GaN, Mg substituting for Ga adjacent to a Ga monovacancy, net spin 2 μB at charge +2 and 1 μB at charge +1 | DD-r2SCAN + one-dimensional multiphonon theory with HSE06 coupling (remark: the same atoms are lower as another defect; from an extrapolated curve; such values missed their lab check badly, and real capture can be far faster) | hole capture cross section by direct multiphonon emission at 300 K for the defect in charge state +1 5.8e-18 cm²